Y2FeAu (space group P4/mmm) was studied in PBEsol, where its mass per unit volume equals 8.819 g/cm^3, its mean NN distance equals 2.938 Å, its a-axis lattice constant equals 3.406 Å, its c-axis lattice parameter equals 6.989 Å and its mean interatomic distance between gold and its 14 nearest neighbouring atoms equals 3.219 Å.

Within HSE06, Ba2MgSe4Sr (space group #10) is found to have a mass per unit volume of 4.737 g/cm^3, a mean NN distance of 3.046 Å, an a-axis lattice constant of 7.671 Å, a lattice parameter b of 4.432 Å, a c-axis lattice parameter of 7.682 Å and a ∠(a, c) of the conventional cell of 109.5 deg.

Within r2SCAN, GeSiWZr2 (space group #26) (superlattice with 2/2 periodicity) is found to have a mass per unit volume of 8.915 g/cm^3, a mean NN distance of 2.585 Å, an a-axis lattice constant of 3.812 Å, a lattice parameter b of 6.787 Å, a c-axis lattice parameter of 6.725 Å and a mean interatomic distance between silicon and its 9 nearest neighbouring atoms of 2.695 Å.

Ag2AlGaS4 (space group #156) (superlattice with 1/1 periodicity) was studied in HSE06, where its mass per unit volume equals 4.896 g/cm^3, its mean NN distance equals 2.429 Å, its a-axis lattice constant equals 3.547 Å, its c-axis lattice parameter equals 13.71 Å, its mean interatomic distance between aluminum and its 6 nearest neighbouring atoms equals 2.429 Å and its mean interatomic distance between gallium and its 6 nearest neighbouring atoms equals 2.455 Å.

Within PBEsol, Cu3Ni3Rh2 (space group #59) (superlattice with 2/2 periodicity) is found to have a mass per unit volume of 10.20 g/cm^3, a mean NN distance of 2.508 Å, an a-axis lattice constant of 3.594 Å, a lattice parameter b of 7.178 Å, a c-axis lattice parameter of 7.224 Å and a mean interatomic distance between nickel and its 12 nearest neighbouring atoms of 2.529 Å.

Measurements on Ta (cubic, Im-3m) find a density of 16.6 g/cm³. ω-Ta was studied in r2SCAN, where its mass per unit volume equals 16.29 g/cm^3, its mean NN distance equals 2.713 Å, its a-axis lattice constant equals 4.853 Å, its c-axis lattice parameter equals 2.713 Å and its mean interatomic distance between tantalum and its 11 nearest neighbouring atoms equals 2.984 Å.

Within r2SCAN, Cu2GeP2SiZr2 (space group #115) (superlattice with 1/1 periodicity) is found to have a mass per unit volume of 6.346 g/cm^3, a mean NN distance of 2.523 Å, an a-axis lattice constant of 3.605 Å, a c-axis lattice parameter of 9.508 Å, a mean interatomic distance between silicon and its 8 nearest neighbouring atoms of 2.694 Å and a mean interatomic distance between germanium and its 8 nearest neighbouring atoms of 2.694 Å.

Within r2SCAN, AsCuPZr2 (space group #156) (superlattice with 4/4 periodicity) is found to have a mass per unit volume of 6.777 g/cm^3, a mean NN distance of 2.489 Å, an a-axis lattice constant of 3.867 Å, a c-axis lattice parameter of 26.62 Å, a mean interatomic distance between arsenic and its 3 nearest neighbouring atoms of 2.471 Å and a mean interatomic distance between phosphorus and its 3 nearest neighbouring atoms of 2.419 Å.

Within r2SCAN, CaMo2O8Sr (space group #82) (superlattice with 1/1 periodicity) is found to have a mass per unit volume of 4.473 g/cm^3, a mean NN distance of 1.902 Å, an a-axis lattice constant of 5.332 Å, a c-axis lattice parameter of 11.69 Å, a mean interatomic distance between strontium and its 8 nearest neighbouring atoms of 2.562 Å and a mean interatomic distance between calcium and its 8 nearest neighbouring atoms of 2.500 Å.

VCrW6 (space group Pmmn) (2 + 2 superlattice) was studied in r2SCAN, where its mass per unit volume equals 16.59 g/cm^3, its mean NN distance equals 2.678 Å, its a-axis lattice constant equals 3.117 Å, its lattice parameter b equals 4.411 Å, its c-axis lattice parameter equals 17.56 Å and its mean interatomic distance between vanadium and its 8 nearest neighbouring atoms equals 2.699 Å.

Ir5Mn (space group #65) was studied in PBEsol, where its mass per unit volume equals 20.63 g/cm^3, its mean NN distance equals 2.662 Å, its a-axis lattice constant equals 3.796 Å, its lattice parameter b equals 11.35 Å, its c-axis lattice parameter equals 3.794 Å and its mean interatomic distance between iridium and its 12 nearest neighbouring atoms equals 2.683 Å.

Within HSE06, BrIO4Sr2Y2 (space group #99) (superlattice with 2/2 periodicity) is found to have a mass per unit volume of 4.677 g/cm^3, a mean NN distance of 2.518 Å, an a-axis lattice constant of 4.073 Å, a c-axis lattice parameter of 26.70 Å, a mean interatomic distance between iodine and its 22 nearest neighbouring atoms of 3.947 Å and a mean interatomic distance between bromine and its 22 nearest neighbouring atoms of 3.857 Å.

Within r2SCAN, ZrScCu2Si2 (space group P21/m) (1 + 1 superlattice) is found to have a mass per unit volume of 5.702 g/cm^3, a mean NN distance of 2.508 Å, an a-axis lattice constant of 6.521 Å, a lattice parameter b of 3.959 Å, a c-axis lattice parameter of 7.206 Å and a ∠(a, c) of the conventional cell of 90.19 deg.

Within r2SCAN, Ce2Co2GeH2Si (space group #99) (superlattice with 1/1 periodicity) is found to have a mass per unit volume of 7.207 g/cm^3, a mean NN distance of 2.326 Å, an a-axis lattice constant of 3.924 Å, a c-axis lattice parameter of 7.496 Å, a mean interatomic distance between germanium and its 4 nearest neighbouring atoms of 2.347 Å and a mean interatomic distance between silicon and its 4 nearest neighbouring atoms of 2.269 Å.

AlGaRh2 (space group #164) (superlattice with 3/3 periodicity) was studied in r2SCAN, where its mass per unit volume equals 9.392 g/cm^3, its mean NN distance equals 2.575 Å, its a-axis lattice constant equals 4.225 Å, its c-axis lattice parameter equals 10.38 Å, its mean interatomic distance between aluminum and its 8 nearest neighbouring atoms equals 2.584 Å and its mean interatomic distance between gallium and its 8 nearest neighbouring atoms equals 2.596 Å.

Within r2SCAN, Ti2TaNbC3 (space group Cm) (1 + 1 superlattice) is found to have a mass per unit volume of 8.010 g/cm^3, a mean NN distance of 2.131 Å, an a-axis lattice constant of 10.19 Å, a lattice parameter b of 3.116 Å, a c-axis lattice parameter of 5.371 Å and a ∠(a, c) of the conventional cell of 99.70 deg.

Hf2Au2InGa (space group R3m) (1 + 1 superlattice) was studied in r2SCAN, where its mass per unit volume equals 12.30 g/cm^3, its mean NN distance equals 2.698 Å, its a-axis lattice constant equals 4.467 Å, its c-axis lattice parameter equals 21.92 Å, its mean interatomic distance between indium and its 4 nearest neighbouring atoms equals 2.761 Å and its mean interatomic distance between gallium and its 4 nearest neighbouring atoms equals 2.714 Å.

Within PBEsol, Co2HfMn2Zn (space group #115) (superlattice with 2/2 periodicity) is found to have a mass per unit volume of 10.41 g/cm^3, a mean NN distance of 2.485 Å, an a-axis lattice constant of 4.741 Å, a c-axis lattice parameter of 6.690 Å, a mean interatomic distance between manganese and its 6 nearest neighbouring atoms of 2.365 Å and a mean interatomic distance between cobalt and its 6 nearest neighbouring atoms of 2.373 Å.

Within r2SCAN, CsPRbSbZn2 (space group #156) (superlattice with 1/1 periodicity) is found to have a mass per unit volume of 4.423 g/cm^3, a mean NN distance of 2.917 Å, an a-axis lattice constant of 4.356 Å, a c-axis lattice parameter of 11.47 Å, a mean interatomic distance between phosphorus and its 3 nearest neighbouring atoms of 2.515 Å and a mean interatomic distance between antimony and its 3 nearest neighbouring atoms of 2.515 Å.

Within r2SCAN, Cu2InAlS2Te2 (space group P1) is found to have a mass per unit volume of 5.112 g/cm^3, a mean NN distance of 2.398 Å, an a-axis lattice constant of 5.746 Å, a lattice parameter b of 5.774 Å, a c-axis lattice parameter of 7.016 Å and a mean interatomic distance between tellurium and its 4 nearest neighbouring atoms of 2.652 Å.

KSe2Yb (space group #194) was studied in HSE06, where its mass per unit volume equals 5.467 g/cm^3, its mean NN distance equals 2.949 Å, its a-axis lattice constant equals 4.116 Å, its c-axis lattice parameter equals 15.32 Å and its mean interatomic distance between potassium and its 6 nearest neighbouring atoms equals 3.301 Å.

Al2SSe (space group #67) (superlattice with 2/2 periodicity) was studied in HSE06, where its mass per unit volume equals 3.675 g/cm^3, its mean NN distance equals 2.397 Å, its a-axis lattice constant equals 5.301 Å, its lattice parameter b equals 10.63 Å, its c-axis lattice parameter equals 10.59 Å and its mean interatomic distance between sulfur and its 5 nearest neighbouring atoms equals 2.559 Å.

Within PBEsol, Cd2SeTe3Zn2 (space group #160) (superlattice with 2/2 periodicity) is found to have a mass per unit volume of 5.751 g/cm^3, a mean NN distance of 2.622 Å, an a-axis lattice constant of 4.365 Å, a c-axis lattice parameter of 42.91 Å, a mean interatomic distance between cadmium and its 4 nearest neighbouring atoms of 2.731 Å and a mean interatomic distance between zinc and its 4 nearest neighbouring atoms of 2.625 Å.

HfRuSi (space group #187) was studied in r2SCAN, where its mass per unit volume equals 10.69 g/cm^3, its mean NN distance equals 2.580 Å, its a-axis lattice constant equals 4.205 Å, its c-axis lattice parameter equals 3.120 Å and its mean interatomic distance between silicon and its 3 nearest neighbouring atoms equals 2.428 Å.

Within HSE06, Nb2CoIrSi2 (space group P-4m2) (1 + 1 superlattice) is found to have a mass per unit volume of 8.691 g/cm^3, a mean NN distance of 2.445 Å, an a-axis lattice constant of 4.041 Å, a c-axis lattice parameter of 5.769 Å, a mean interatomic distance between cobalt and its 8 nearest neighbouring atoms of 2.443 Å and a mean interatomic distance between iridium and its 8 nearest neighbouring atoms of 2.524 Å.

Ir4VW (space group #13) (superlattice with 2/2 periodicity) was studied in r2SCAN, where its mass per unit volume equals 19.48 g/cm^3, its mean NN distance equals 2.647 Å, its a-axis lattice constant equals 6.512 Å, its lattice parameter b equals 5.469 Å, its c-axis lattice parameter equals 9.927 Å and its ∠(a, c) of the conventional cell equals 104.5 deg.

Within r2SCAN, AlGaLa2Mg2Y2 (space group #99) (superlattice with 1/1 periodicity) is found to have a mass per unit volume of 4.578 g/cm^3, a mean NN distance of 3.194 Å, an a-axis lattice constant of 5.314 Å, a c-axis lattice parameter of 7.718 Å, a mean interatomic distance between aluminum and its 13 nearest neighbouring atoms of 3.400 Å and a mean interatomic distance between gallium and its 13 nearest neighbouring atoms of 3.400 Å.

Within PBEsol, CoMnNiPd (space group #156) (superlattice with 3/3 periodicity) (remark: doubtful) is found to have a mass per unit volume of 9.985 g/cm^3, a mean NN distance of 2.457 Å, an a-axis lattice constant of 2.552 Å, a c-axis lattice parameter of 24.68 Å, a mean interatomic distance between nickel and its 12 nearest neighbouring atoms of 2.542 Å and a mean interatomic distance between manganese and its 12 nearest neighbouring atoms of 2.541 Å.

Within HSE06, AgO2Y (space group #194) is found to have a mass per unit volume of 5.760 g/cm^3, a mean NN distance of 2.114 Å, an a-axis lattice constant of 3.505 Å, a c-axis lattice parameter of 12.40 Å and a mean interatomic distance between silver and its 2 nearest neighbouring atoms of 2.061 Å.

BiCuSr2 (space group #225) was studied in HSE06, where its mass per unit volume equals 5.844 g/cm^3, its mean NN distance equals 3.457 Å, its a-axis lattice constant equals 7.984 Å and its mean interatomic distance between copper and its 8 nearest neighbouring atoms equals 3.457 Å.

Within PBEsol, Ag2AlCo4Sn (space group #123) (superlattice with 2/2 periodicity) is found to have a mass per unit volume of 9.389 g/cm^3, a mean NN distance of 2.563 Å, an a-axis lattice constant of 4.073 Å, a mean interatomic distance between aluminum and its 12 nearest neighbouring atoms of 2.649 Å and a mean interatomic distance between tin and its 12 nearest neighbouring atoms of 2.718 Å.

Ba2MoO8W (space group #13) (superlattice with 2/2 periodicity) was studied in r2SCAN, where its mass per unit volume equals 5.619 g/cm^3, its mean NN distance equals 1.944 Å, its a-axis lattice constant equals 5.637 Å, its lattice parameter b equals 12.70 Å, its c-axis lattice parameter equals 5.636 Å and its ∠(a, c) of the conventional cell equals 90.01 deg.